Computed values

We ran r²SCAN on the twin boundary on the (-112) plane of β-Ga2O3 and found that its radius of the largest interstitial hole, to the nearest nucleus is 2.03 Å.

When an O atom (neighbours Ga at 1.85 Å (which has 4 O), Ga at 1.87 Å (4 O), Zn at 1.96 Å (4 O)) in low-density amorphous InGaZnO4 (5.53 g/cm³) (pristine structure from quench run 4, 1 eV line broadening, absolute energy scale set by the measured peak of ZnO) is calculated with LAK with a full core hole on r2SCAN geometries (remark: such values missed their lab check; a learned potential made the glass), the onset of the O K-edge absorption (where the cross-section reaches 0.25 Mb) is 532.47 eV, the centroid of the O K-edge absorption (over 528 to 548 eV) is 538.78 eV, the peak energy of the O K-edge absorption (1st of 2 peaks) is 535.8 eV and the peak energy of the O K-edge absorption (2nd of 2 peaks) is 540.9 eV.